{"compound": "Pb3SnZnTe5 (lead tin zinc telluride)", "space_group": "No. 160", "method": "PBEsol", "formation energy [eV/atom]": -0.29}